Computed values

## rhombohedral Li3VSSe3 [R3m]
r2SCAN0 results
computed band gap: 3.6 eV

## HfZr2S2Te4 [Cm], -1.2% biaxial strain in the (001) plane
rev-vdW-DF2 results
density of states within about 0.2 eV of the Fermi level: 0.279 states/eV per atom
energy relative to the unstrained cell: 2.511 meV/atom
mean in-plane stress, positive in tension: -1.158 GPa

## InGa7Te3Se5 [P3m1], +3% biaxial strain in the (0001) plane
HSE06+D3 results
lattice constant a: 4.025 Å
lattice constant c: 32.97 Å
density: 4.957 g/cm³
mean distance to the nearest neighbour: 2.543 Å
shortest distance from Se to its first shell of neighbours: 2.540 Å
longest distance from Se to its first shell of neighbours: 2.547 Å

## orthorhombic C2H6Br5SeTa [Cmc2_1], external pressure of 4 GPa
rVV10 results
computed smallest direct gap: 1.664 eV